DFT results

Ca4PdPt3 (P4/mmm) by r²SCAN => Pd 4d PDOS per atom integrated over occupied states 9.7, DOS-weighted average of E − E<sub>F</sub> over occupied Pd 4d states -2.44 eV, Pt 5d PDOS per atom integrated over occupied states 9.5, DOS-weighted average of E − E<sub>F</sub> over occupied Pt 5d states -2.50 eV
C<sub>16</sub>H<sub>17</sub>NO (Pc) by r²SCAN+rVV10 => N 2p PDOS per atom integrated over occupied states 3.7, DOS-weighted average of E − E<sub>VBM</sub> over occupied N 2p states -5.62 eV
K2TlF5 (Pnma) by r²SCAN => K 3p PDOS per atom integrated over occupied states 6.0, DOS-weighted average of E − E<sub>VBM</sub> over occupied K 3p states -9.17 eV, Tl 6s PDOS per atom integrated over occupied states 0.7, DOS-weighted average of E − E<sub>VBM</sub> over occupied Tl 6s states -4.07 eV, Tl 6p PDOS per atom integrated over occupied states 0.5, DOS-weighted average of E − E<sub>VBM</sub> over occupied Tl 6p states -2.02 eV
Al4 Se7 Sn1 (Pmn2<sub>1</sub>) by r²SCAN+rVV10 => Al 3p PDOS per atom integrated over occupied states 1.7, Sn 5s PDOS per atom integrated over occupied states 1.9, DOS-weighted average of E − E<sub>VBM</sub> over occupied Sn 5s states -5.29 eV, Sn 5p PDOS per atom integrated over occupied states 1.6, Se 4p PDOS per atom integrated over occupied states 4.6, DOS-weighted average of E − E<sub>VBM</sub> over occupied Se 4p states -2.33 eV
As2 O6 Rh1 (C2/m) by r²SCAN => O 2p PDOS per atom integrated over occupied states 4.8, DOS-weighted average of E − E<sub>VBM</sub> over occupied O 2p states -5.25 eV
eriochalcite (CuCl<sub>2</sub>·2H<sub>2</sub>O) by r²SCAN+U+rVV10 => Cl 3p PDOS per atom integrated over occupied states 5.6, DOS-weighted average of E − E<sub>VBM</sub> over occupied Cl 3p states -1.39 eV
Al8 Lu1 Mn4 (I4/mmm) by r²SCAN => Al 3p PDOS per atom integrated over occupied states 2.3, DOS-weighted average of E − E<sub>F</sub> over occupied Al 3p states -3.70 eV
Fe2 Ge2 Nd1 (I4/mmm) by r²SCAN => Nd 5d PDOS per atom integrated over occupied states 2.3, DOS-weighted average of E − E<sub>F</sub> over occupied Nd 5d states -2.56 eV, Fe 3d PDOS per atom integrated over occupied states 6.7, DOS-weighted average of E − E<sub>F</sub> over occupied Fe 3d states -2.70 eV, Ge 4s PDOS per atom integrated over occupied states 1.4, DOS-weighted average of E − E<sub>F</sub> over occupied Ge 4s states -9.13 eV